B2GP-PLYP-D3(BJ)//ωB97X-D3(BJ) predicts that the gas-phase dissociative ionization e⁻ + Hf(iPr)(NMe2)3 → Hf(NMe2)3⁺ + iPr + 2 e⁻ (remark: not checked against measurements) has a thermochemical threshold energy at 0 K of 8.25 eV.
CCSD(T)//ωB97X-D3(BJ) gives the HfF3(CO) + F⁻ channel of DEA to gaseous HfF4(CO) (remark: not checked against measurements) a thermochemical threshold energy at 0 K of 3.42 eV.
r2SCAN-D4//ωB97X-D3(BJ) gives the gas-phase dissociative electron attachment e⁻ + CrO2(NEtMe)2 → CrO2(NEtMe)⁻ + NEtMe (remark: not checked against measurements; the double hybrid and the other functionals disagree) a thermochemical threshold energy at 0 K of 0.90 eV.
r2SCAN-D4//ωB97X-D3(BJ) predicts that the gas-phase dissociative ionization e⁻ + Mg(iPr)2 → Mg(iPr)⁺ + iPr + 2 e⁻ (remark: not checked against measurements) has a thermochemical threshold energy at 0 K of 8.11 eV.